Calculated properties

r2SCAN+U predicts that Mo2O3 in R-3c has a density of 6.62 g/cm³.